First-principles data

Crystal, Space group, Theory, Remark, Compression modulus [GPa]
rocksalt YBi, "Fm-3m, #225", PBEsol, -, 60
HfZr3Co4Ni4In4, P-43m, SevenNet-l3i5 (machine-learned potential), -, 141
CrMnSe4, "P2/m, #10", rVV10, -, 46
MnPdPt4, "C2/m, #12", PBEsol, not the ground state, 239
Sr2Ga2Ge, "C2/m, #12", PET-MAD-S 1.6 (machine-learned potential), -, 41
Zr4Os, "P-1, #2", PET-OMAD-S (machine-learned potential), -, 104
Fe6SiSnGe, P-6, PET-OMat-S (machine-learned potential), -, 125
La3Rh2InGa2, Amm2, SevenNet-0 (machine-learned potential), -, 62
BaSrCuAsO, "Pm, #6", PBEsol, -, 59
Y3RuAu2, "P4/mmm, #123", PBEsol, -, 106
Pb2AuI7, "P-1, #2", PET-OMAD-S (machine-learned potential), -, 12
KScTeS, "C2/m, #12", MACE-MPA-0 (machine-learned potential), "doubtful: the cells may differ in a second way, such as a distortion that only some of them made, so their differences needn't come from the stated change", 31
CaY2Se4, "Imma, #74", PBEsol, -, 46
W2Mo3S4Se6, "Cm, #8", PET-OMat-S+D3(BJ) (machine-learned potential), -, 56
LiBC, "P-6m2, #187", PBEsol, -, 156
BaAg4As2, "P42/mnm, #136", PET-MAD-S 1.6 (machine-learned potential), -, 62
Ga3AlP3As, "Pm, #6", PBEsol, -, 81
Pt5Se2S2, "Pc, #7", PET-MAD-S 1.6 (machine-learned potential), -, 140
Pt2Pd8Sn, "C2/m, #12", MACE-MPA-0 (machine-learned potential), -, 168
HfMnPd6, P63/mmc, PBEsol, -, 189
MoInO4, "I41md, #109", MACE-MPA-0 (machine-learned potential), -, 182
Ir6Al2B, "Fm-3m, #225", PBEsol, -, 294
BaPdNiGa, R3m, MACE-MPA-0 (machine-learned potential), -, 50
HfZrTi2As2, Cmcm, PBEsol, -, 152
K2PbSn2Se4, "C2/m, #12", MACE-MPA-0 (machine-learned potential), -, 16
CaAg2In, P63/mmc, PBEsol, -, 64
CoPdZn2, P4/mmm, PET-OMat-S (machine-learned potential), -, 146
AgZnCdGaTe4, "Pm, #6", r2SCAN, -, 43
Al2SiTe, "I-42d, #122", PET-OMAD-S (machine-learned potential), -, 54
NbWSi2C4, "P3m1, #156", PET-OMat-S (machine-learned potential), -, 202
Sr2Na4SeS3, "Cm, #8", SevenNet-0 (machine-learned potential), -, 34
Zr2Ti3Ge4, "P21/c, #14", SevenNet-0 (machine-learned potential), -, 118